Computed values

At the r2SCAN+U level, monoclinic SrLaCoMnO6 (Cm) shows a computed volume deformation potential of the minimum direct band gap of 0.62 eV, a volume scaling exponent of the magnetic moment of 0.18 and a bulk modulus of 180 GPa.
According to r²SCAN, SrTeO3 (C2) has a computed volume deformation potential of the minimum direct band gap of 0.45 eV and a bulk modulus of 36.2 GPa.
At the r2SCAN+rVV10 level, monoclinic CuGa2(SeO3)4 (P21/c) shows a computed volume deformation potential of the minimum direct band gap of 0.91 eV, a volume scaling exponent of the magnetic moment of 0.04 and a bulk modulus of 28.6 GPa.
At the r²SCAN level, monoclinic GaCrS3 (C2/c) shows a computed volume deformation potential of the minimum direct band gap of -1.20 eV, a volume scaling exponent of the magnetic moment of 0.39 and a bulk modulus of 84.3 GPa.